DFT results

| Formula | Space group | Method | Mean density of states in a window of roughly ±0.2 eV centred on E_F [states/eV per atom] | Average band velocity magnitude at E_F [10⁵ m/s] |
|---|---|---|---|---|
| In | R3̄m | WC | 0.417 | 14.66 |